Simulation summary

rev-vdW-DF2//r²SCAN+rVV10 run on dimer-reconstructed Si(100)-(2×1) surface with each dimer atom capped by one H, etch step (*Si)2(*SiH)SiH + H2O(g) → (*Si)(*SiH)SiH(OH) + *SiH (H2O breaking the Si-Si back bond), 1.18 nm² cell (remark: not checked against measurements) finished: initial-state adsorption energy E_ads (negative values indicate binding) = -0.21 eV, product energy with respect to the separated reactants = -0.01 eV
HSE06-D3(BJ)//r²SCAN+rVV10 run on alpha-cristobalite SiO2 (101) surface, single silanol coverage 4.9 /nm², reaction O-Hf(C5H5)(NMe2)2* + MeOH → O-Hf(C5H5)(NMe2)(OMe)* + HNMe2 (co-reactant's ligand exchange; following O-H* + HfCp(NMe2)3 → O-Hf(C5H5)(NMe2)2* + HNMe2; the grafted Hf is bonded to one O of the surface), 1.63 nm² cell (remark: not checked against measurements) finished: binding energy before reaction (negative if bound) = -0.82 eV, reaction energy after desorption of the gaseous product, relative to the separated reactants = -0.53 eV, reaction energy at the most stable site found, from separated reactants to separated products = -0.75 eV, reaction energy excluding product desorption (separated reactants to adsorbed products) = -0.61 eV, desorption energy of the gaseous product = 0.08 eV